Calculations on HfO2: monoclinic HfO2 with 1 O and 2 Ta added, and 2 Hf removed, in charge state +1, structure 980aeb with PBEsol yield a relative energy (starting structure = 0) of -2.05 eV.
With PBEsol, we obtain for Si: silicon with 1 Pd and 2 H added, and 1 Si removed, in charge state −1, structure 606cb8 a relative energy (starting structure = 0) of -0.65 eV.